Computed values

Compound & System & Method & Remark & Adsorption energy of the reacted state relative to the gas-phase molecule (negative if exothermic) [eV] \\
\hline
Al(NMe2)3 adsorbed on α-cristobalite SiO2(101) with 4.9 single silanols per nm² & coverage 0.61 per nm², reacted: AlC6H19N3 (with H from the surface, on O) & rev-vdW-DF2//r²SCAN+rVV10 & the same calculation in r2SCAN+rVV10 missed its lab check; counts from the monomer, though the vapour can be largely dimers; other products may be lower & -2.99 \\